Computed values

Task: estimate the r2SCAN result for Ni5CoFe2 [Pbam, no. 55].
Answer: plasma frequency 6.23 eV, rms Fermi velocity 6.50 ×10⁵ m/s, resistivity times mean free path 10.5 ×10⁻¹⁶ Ω m², lowest plasma frequency 6.15 eV, highest plasma frequency 6.35 eV and resistivity times mean free path along best axis 9.58 ×10⁻¹⁶ Ω m²

Q: What does r2SCAN give for In5ZnBa6 [Cmmm, no. 65]?
A: The permittivity at 633 nm (ε1) is -10 and the permittivity at 633 nm (ε2) is 17.

Q: What does r²SCAN+rVV10 give for YNaAt4 [P2/m, no. 10]?
A: The mean electron mass is 0.89 m_e.

Q: What does r2SCAN give for AcLiSi [P63/mmc, no. 194]?
A: The wavelength (dip in reflectance) is 440 nm and the reflectance (dip in reflectance) is 33 %.

Task: estimate the r2SCAN result for Sc8C3NS3 [R-3m, no. 166].
Answer: bulk modulus 126 GPa

Task: estimate the r²SCAN shifted to the HSE06 gap result for K3NiH5 [P4/mbm].
Answer: onset of direct absorption at 1 per μm 4.15 eV, theoretical onset above band gap 0.19 eV, onset of direct absorption at 10 per μm 4.21 eV, direct absorption at 589 nm 0.00 per μm and efficiency of an ideal solar cell 0.5 μm thick by direct absorption 0.0 %

Task: estimate the r2SCAN result for Ir2Zn3 [C2/m].
Answer: mean Bader charge (Ir) -0.70 e and mean Bader charge (Zn) 0.47 e

Q: What does r2SCAN give for Ca2Ge [Pnma]?
A: The distance to the next valence band is 0.30 eV.